DFT results

SCAN gives ZnScS2 in R-3m, #166 a density of states within about 0.2 eV of the Fermi level of 0.564 states/eV per atom and a mean Fermi velocity of 2.934 10⁵ m/s.
rSCAN gives RuAl4 in P-6m2, #187 a density of states within about 0.2 eV of the Fermi level of 0.413 states/eV per atom.
rev-vdW-DF2 gives Ti2NbMoN4 in P-6m2, #187 a density of states within about 0.2 eV of the Fermi level of 0.659 states/eV per atom.
AM05 predicts that Ir2PtNi in I-4m2, #119 (-0.75% biaxial strain in the (001) plane) has a density of states within about 0.2 eV of the Fermi level of 1.131 states/eV per atom, a mean Fermi velocity of 3.496 10⁵ m/s, an energy relative to the unstrained cell of 2.549 meV/atom and a mean in-plane stress, positive in tension of -4.028 GPa.
DFT-LDA gives Ag4Au4Ge in I4/mmm, #139 (remark: doubtful) a density of states within about 0.2 eV of the Fermi level of 0.270 states/eV per atom.
HSE gives Pt2CuAl5 in Pm, #6 a density of states within about 0.2 eV of the Fermi level of 0.247 states/eV per atom.
r2SCAN+rVV10 predicts that FeB-type hafnium monosilicide has a density of states within about 0.2 eV of the Fermi level of 0.205 states/eV per atom.
r²SCAN gives VIr2Zn in P4/mmm (at 4 GPa) a density of states within about 0.2 eV of the Fermi level of 0.712 states/eV per atom and a mean Fermi velocity of 5.128 10⁵ m/s.
r2SCAN+SOC predicts that rhombohedral LaCuO3 (-2.4% uniaxial strain along [0001]) has a density of states within about 0.2 eV of the Fermi level of 0.253 states/eV per atom, an energy relative to the unstrained cell of 4.675 meV/atom and a uniaxial stress, positive in tension of -5.464 GPa.
r2SCAN+SOC gives LaAg2Al2 in I4/mmm, #139 (+0.75% biaxial strain in the (110) plane) a density of states within about 0.2 eV of the Fermi level of 0.573 states/eV per atom, an energy relative to the unstrained cell of 0.893 meV/atom and a mean in-plane stress, positive in tension of 0.835 GPa.
r2SCAN+SOC gives HfRuFeAl in F-43m, #216 a density of states within about 0.2 eV of the Fermi level of 0.939 states/eV per atom, a largest spin moment on one atom of 1.178 μB and a largest orbital moment on one atom, in size of 0.068 μB.
optB88-vdW gives TiWS3Se in P3m1, #156 a density of states within about 0.2 eV of the Fermi level of 0.412 states/eV per atom.
GGA-PBEsol predicts that GdRu2 in Fd-3m, #227 (remark: not the ground state) has a density of states within about 0.2 eV of the Fermi level of 1.254 states/eV per atom and a largest spin moment on one atom of 6.985 μB.
DFT-LDA gives Y2SnN in R-3m a density of states within about 0.2 eV of the Fermi level of 0.272 states/eV per atom and a mean Fermi velocity of 6.300 10⁵ m/s.
rev-vdW-DF2 predicts that WZrC2 in R-3m has a density of states within about 0.2 eV of the Fermi level of 0.291 states/eV per atom and a mean Fermi velocity of 5.943 10⁵ m/s.
r²SCAN predicts that CaZn2GaSi in I-4m2, #119 has a density of states within about 0.2 eV of the Fermi level of 0.210 states/eV per atom, a Drude plasma energy (mean over directions) of 5.560 eV, a Drude plasma energy (in the basal plane) of 6.626 eV, a Drude plasma energy (along c) of 2.220 eV, a resistivity times mean free path, ρλ (mean over directions) of 17.57 10⁻¹⁶ Ω m² and a resistivity times mean free path, ρλ (in the basal plane) of 12.74 10⁻¹⁶ Ω m².
GGA-PBEsol gives YNiGa2 in R-3m, #166 a density of states within about 0.2 eV of the Fermi level of 0.537 states/eV per atom, a mean Fermi velocity of 4.568 10⁵ m/s, a shear modulus (Hill average) of 52.74 GPa, a Young's modulus (Hill average) of 134.6 GPa, an elastic constant C11 of 205.8 GPa and an elastic constant C12 of 72.83 GPa.
DFT-LDA gives TaRh2Cu in Pmmm, #47 a density of states within about 0.2 eV of the Fermi level of 0.385 states/eV per atom and a mean Fermi velocity of 3.119 10⁵ m/s.
rSCAN gives gamma′-TiCo3 (+0.75% biaxial strain in the (001) plane) (remark: doubtful) a density of states within about 0.2 eV of the Fermi level of 0.840 states/eV per atom, a mean Fermi velocity of 2.812 10⁵ m/s, a spin polarisation near the Fermi level of -91.68 % and a largest spin moment on one atom of 1.343 μB.
MS1 gives Cu4S3O in I-42m (at 5 GPa) a density of states within about 0.2 eV of the Fermi level of 0.413 states/eV per atom.
GGA-PBEsol gives Ga4PNSb2 in Amm2, #38 a density of states within about 0.2 eV of the Fermi level of 0.323 states/eV per atom.
r2SCAN+SOC predicts that A15 Ta3Au in Pm-3n (-1% biaxial strain in the (001) plane) has a density of states within about 0.2 eV of the Fermi level of 1.284 states/eV per atom, an energy relative to the unstrained cell of 5.322 meV/atom and a mean in-plane stress, positive in tension of -4.934 GPa.
r2SCAN+rVV10 predicts that B2 rhodium aluminide (-1% biaxial strain in the (110) plane) has a density of states within about 0.2 eV of the Fermi level of 0.252 states/eV per atom, a mean Fermi velocity of 5.941 10⁵ m/s, an energy relative to the unstrained cell of 3.696 meV/atom and a mean in-plane stress, positive in tension of -4.504 GPa.
MS-PBEl gives AlB3As4 in R3m, #160 (at 20 GPa) a density of states within about 0.2 eV of the Fermi level of 0.107 states/eV per atom.